Calculated properties

formula	system	method	remark	nuclear quadrupole coupling constant C_Q of ¹⁷O [MHz]
glassy InGaZnO<sub>4</sub>	O atom (bonded to 2 Ga and 1 Zn at 1.84 to 1.92 Å), defect-free, quenched sample 4	r2SCAN with semicore states	such values missed their lab check; a learned potential made the glass	4.64